Simulation summary

Task: estimate the DFT-r2SCAN result for an O atom (bonded to 2 Ga and 1 Zn; 3.26 Å from the defect) at an O vacancy holding one H (charge +1; as H on metal; the missing O was bonded to 1 In, 1 Ga and 1 Zn; nearest metals Ga at 1.7 Å, Zn at 2.0 Å, In at 2.3 Å, Ga at 2.8 Å and Ga at 3.3 Å) in low-density non-crystalline InGaZnO₄ (mass density 5.53 g/cm³) (remark: such values missed their lab check; a learned potential made the glass; includes a lasting rearrangement of the glass; the sign means little, as η is near 1).
Answer: quadrupole coupling C_Q of ¹⁷O -4.50 MHz and field-gradient asymmetry η 0.93